{"compound": "ZnTe", "system": "Mg in an interstitial position", "method": "hybrid DFT (HSE06)", "remark": "the guest may have taken a host atom's site", "d_min(Mg–Zn), q = 0 [angstrom]": 2.68}